formula, space group, system, functional, remark, result
WRu2Pt, P4/mmm, "neutral Ru-on-Pt antisite, simulation box of 32 atoms", DFT (r2SCAN), -, density of states within about 0.4 eV of the Fermi energy 0.556 states/eV per atom
NaCaTa2N4, P2/m, -, DFT (PBEsol), -, density of states within about 0.4 eV of the Fermi energy 0.242 states/eV per atom; mixing enthalpy with respect to R-3m CaTaN2 and R-3m NaTaN2 -7.729 meV per atom
Mg2Ge, P31m, "Li substituting for Mg (4-fold site), 1 in 18", DFT-LDA, -, density of states within about 0.4 eV of the Fermi energy 0.259 states/eV per atom
Pt7Cu, Fm-3m, "Cu-site Mg, sublattice concentration 1/4", LDA+SOC, -, density of states within about 0.4 eV of the Fermi energy 1.018 states/eV per atom
La2Pd4Zn3In, P-4m2, "neutral Pd-site vacancy (site 2 of 3), simulation box of 30 atoms", DFT (r2SCAN), -, density of states within about 0.4 eV of the Fermi energy 0.571 states/eV per atom
A15 Mo3Pt, -, "Mo-site W, sublattice concentration 1/24", HSEsol, -, density of states within about 0.4 eV of the Fermi energy 0.814 states/eV per atom
Fe5Sb4, Imm2, -, DFT (r2SCAN), -, density of states within about 0.4 eV of the Fermi energy 0.656 states/eV per atom; near-E_F spin polarization -36.53 %; maximum local spin moment 2.821 Bohr magnetons
Cd3S2Se, Immm, "neutral S-site vacancy, simulation box of 30 atoms", DFT (PBEsol), -, density of states within about 0.4 eV of the Fermi energy 0.127 states/eV per atom
NiAs-type titanium monoselenide, -, "Ti-site Cu, sublattice concentration 1/18", DFT (PBEsol), -, density of states within about 0.4 eV of the Fermi energy 0.682 states/eV per atom
Ir2Co3PtAl2, Pmmm, -, DFT (PBEsol), -, density of states within about 0.4 eV of the Fermi energy 1.183 states/eV per atom; near-E_F spin polarization -25.46 %; maximum local spin moment 1.548 Bohr magnetons
ScCu2Zn10, P-1, "neutral interstitial B atom, simulation box of 26 atoms", HSE03, -, density of states within about 0.4 eV of the Fermi energy 0.213 states/eV per atom
V4PdS8, I-4m2, "neutral O interstitial, 26-atom cell", DFT (PBEsol), -, density of states within about 0.4 eV of the Fermi energy 0.668 states/eV per atom; near-E_F spin polarization 4.57 %; total magnetization of the cell 2.022 Bohr magnetons; maximum local spin moment 0.651 Bohr magnetons
Sc5TiAs6, C2/m, "neutral As interstitial, 36-atom cell", DFT (r2SCAN), -, density of states within about 0.4 eV of the Fermi energy 0.343 states/eV per atom
TaV5Nb, P-1, -, hybrid DFT (HSE06), -, density of states within about 0.4 eV of the Fermi energy 0.912 states/eV per atom; mixing enthalpy with respect to R-3 Ta6Nb and R-3 V6Nb 13.45 meV per atom
Ta3Sn, P4/mmm, -, r2SCAN+rVV10, -, density of states within about 0.4 eV of the Fermi energy 0.647 states/eV per atom
RhPt4Pd7, P-3m1, -, hybrid DFT (HSE06), -, density of states within about 0.4 eV of the Fermi energy 1.164 states/eV per atom
Y6GaSn2, P-62m, "neutral Ga-on-Sn antisite, simulation box of 27 atoms", DFT-LDA, -, density of states within about 0.4 eV of the Fermi energy 1.385 states/eV per atom
Rh6Al6Si2Ge, R-3, -, DFT (PBEsol), -, density of states within about 0.4 eV of the Fermi energy 0.395 states/eV per atom; shear modulus (VRH average) 76.43 GPa; Hill Young's modulus E_H 200.4 GPa; frequency of the highest optical mode at Γ in the computed cell 370.3 1/cm; mixing enthalpy with respect to P-3m1 Rh2Al2Si and P-3m1 Rh2Al2Ge 1.036 meV per atom; Poisson's ratio (Voigt–Reuss–Hill average) 0.311
LaNi4Cu, P-6m2, -, DFT (r2SCAN), -, density of states within about 0.4 eV of the Fermi energy 0.767 states/eV per atom; near-E_F spin polarization -43.03 %; maximum local spin moment 0.335 Bohr magnetons
1T-titanium diselenide, P-3m1, "Ti-site Co, sublattice concentration 1/9", rVV10, -, density of states within about 0.4 eV of the Fermi energy 0.369 states/eV per atom
Fe7Pt6Pd, P4/mmm, -, DFT-LDA, -, density of states within about 0.4 eV of the Fermi energy 0.830 states/eV per atom; near-E_F spin polarization -32.36 %; maximum local spin moment 2.879 Bohr magnetons
Yb2SnGe2, P4/mbm, "neutral Ge-site vacancy, simulation box of 30 atoms", DFT (r2SCAN), "doubtful: the average over energy may be far from the value at the Fermi level itself, and can even change the other way", density of states within about 0.4 eV of the Fermi energy 4.331 states/eV per atom
TaIrNiZn, I-4m2, "Ir-site Fe, sublattice concentration 1/8", DFT (PBEsol), -, density of states within about 0.4 eV of the Fermi energy 0.438 states/eV per atom
ordered ZrPdAgIn0.5Al0.5, P-4m2, -, WC, -, density of states within about 0.4 eV of the Fermi energy 0.428 states/eV per atom
Zr6RhSb2, P31m, "neutral Rh-on-Sb antisite, 27-atom cell", DFT (PBEsol), -, density of states within about 0.4 eV of the Fermi energy 0.911 states/eV per atom
BaPt2P2, I4/mmm, "neutral P interstitial, simulation box of 25 atoms", DFT (r2SCAN), -, density of states within about 0.4 eV of the Fermi energy 0.340 states/eV per atom
Hf4C2SO, C2/m, -, vdW-DF2, -, density of states within about 0.4 eV of the Fermi energy 0.264 states/eV per atom
RuCo3CuAl3, P4mm, "Zn substituting for Al (next to 8 Al, 4 Co, 1 Cu and 1 Ru), 1 in 12", hybrid DFT (HSE06), -, density of states within about 0.4 eV of the Fermi energy 0.310 states/eV per atom; near-E_F spin polarization -20.67 %; total magnetization of the cell 19.69 Bohr magnetons; maximum local spin moment 2.175 Bohr magnetons
Nb2WMo4, R3m, -, vdW-DF3-opt2, -, density of states within about 0.4 eV of the Fermi energy 0.530 states/eV per atom
Mg8Ag2In, Imm2, "In-site Ga, sublattice concentration 1/4", r2SCAN+rVV10, -, density of states within about 0.4 eV of the Fermi energy 0.296 states/eV per atom
Ba2InReO6, Fm-3m, "Pb substituting for In, 1 in 4", hybrid DFT (HSE06), -, density of states within about 0.4 eV of the Fermi energy 0.013 states/eV per atom; total magnetization of the cell 7 Bohr magnetons; maximum local spin moment 1.106 Bohr magnetons
Ti6NiAg3Al2, I4mm, -, DFT (PBEsol), -, density of states within about 0.4 eV of the Fermi energy 1.078 states/eV per atom; shear modulus (VRH average) 52.27 GPa; Hill Young's modulus E_H 137.8 GPa; mixing enthalpy with respect to P4/mmm Ti3Ni2Al and P4/mmm Ti3Ag2Al 27.38 meV per atom; Poisson's ratio (Voigt–Reuss–Hill average) 0.318; isotropic aggregate V_P 5.519 km s⁻¹